formula  functional  remark  result
hexagonal NbSi2 (0001) deposited on hexagonal SrCuAs (0001)  r2SCAN+rVV10  this method failed a lab check: work of separation  ideal work of separation (W_sep) 1.05 J m-2
monolayer SnS2 supported on Tl (0001)  r2SCAN+rVV10 with HSE06 band edges  this method failed a lab check: a barrier's change between two contacts, against spectra  ΦBn 0.158 eV; ΦBp 2.306 eV
Ir(111) on CaO(001) (rock salt structure)  r2SCAN+rVV10  -  equilibrium interface separation deq 2.45 angstrom
HfO2/AlBe interface  r2SCAN meta-GGA  a learned potential made the glass  work function of the separated electrode 4.114 eV; unrelaxed W_sep 2.787 J m-2
cubic MgAu (110) deposited on orthorhombic Zn2SnO4 (001) [spinel (100)]  r2SCAN+rVV10  -  smallest cross-interface atomic separation 1.95 angstrom; interfacial dipole shift 0.22 eV
HfSiO4/W3Zr interface  r2SCAN with HSE06 band edges  a learned potential made the glass; doubtful  ΦBp 4.793 eV
P-3m1 TiS2(0001) on I4/m Ba2CaWO6(101)  r2SCAN+rVV10 with HSE06 band edges  -  band offset VBM(TiS2) − VBM(Ba2CaWO6) 0.43 eV; band offset CBM(TiS2) − CBM(Ba2CaWO6) -3.20 eV
cubic BeSe (110) deposited on orthorhombic MoO3 (100)  r2SCAN+rVV10  -  ideal work of separation (W_sep) 0.51 J m-2; smallest cross-interface atomic separation 1.61 angstrom; interfacial dipole shift -0.45 eV
Ta0.6La0.4O2.1/Si3Ge interface  dielectric-dependent PBE0  a learned potential made the glass; this method failed its lab check  theoretical band gap of the dielectric 5.866 eV
ZnTe (001) contacted by HfC  r2SCAN meta-GGA  -  interfacial energy 0.85 J m-2
Si (001) contacted by TiCu  r2SCAN with HSE06 band edges  this method failed its lab check  ΦBn 0.27 eV; ΦBp 0.85 eV
Ni2Si on Si(001), with segregated Y  r2SCAN meta-GGA  -  interfacial energy 0.64 J m-2